Calculated properties

At the hybrid DFT (HSE06) level, Ba3GaO4F in I4/mcm shows a mass density of 6.127 g/cm^3, a mean distance to the closest neighbouring atom of 2.242 Å, a unit-cell parameter a of 7.225 Å, a cell parameter along the c axis of 11.73 Å and an average distance from the Ga site to its 4 nearest neighbors of 1.869 Å.

Experiment gives unstrained IrZr3 (I-42m) a band gap of 0 eV (a metal, no gap). According to LAK, cubic IrZr3 in Pm-3n (constrained to the Nb3Ir lattice) has a calculated band gap E_g of 0.00 eV.